First-principles data

r2SCAN meta-GGA run on a-InGaZnO₄, Zn atom (bonded to 3 O; 3.86 Å from the defect) at an O vacancy holding one H (charge -1; as H on metal; the missing O was bonded to 3 In and 1 Zn; nearest metals Zn at 1.6 Å, In at 1.9 Å, In at 2.4 Å, In at 2.4 Å and Ga at 3.5 Å) (remark: not checked against measurements; a learned potential made the glass; metals trap two of the electrons, and in HSE06 such forms are almost never as stable as charge +1; without the cell's charged background, about 0.2 eV higher per unit of positive charge; with the core hole its sign may differ) finished: Zn 1s BE shift (initial state only) vs. mean Zn BE of the defect-free film = 0.19 eV, initial-state zinc 1s core-electron binding energy minus that of the same atom without the defect = -0.02 eV
rev-vdW-DF2 run on CH₃I on Mo(111) finished: adsorption zero-point energy difference, adsorbed minus free state = -0.01 eV, net Bader charge of the adsorbate = -0.14 e, adsorption-induced work function shift Δφ for a surface area of 1.2 nm² per adsorbate = -0.51 eV, highest adsorbate normal-mode frequency (harmonic approximation) = 3101 cm-1